Computed values

* RhCl(CO)···HCl precursor complex on the gas-phase oxidative-addition pathway to RhHCl2(CO), total spin 1: r2SCAN-D4//ωB97X-D3(BJ) (remark: not checked against measurements) ΔH(298 K) relative to separated reactants -50.0 kJ mol⁻¹
* post-reaction complex of the gas-phase protolysis Rh(CH2CHCH2)3 + H2O2 → Rh(CH2CHCH2)2(OOH) + CH3CHCH2, in the singlet electronic state: ωB97M-V//ωB97X-D3(BJ) (remark: not checked against measurements) ΔH(298 K) relative to separated reactants -15.6 kJ mol⁻¹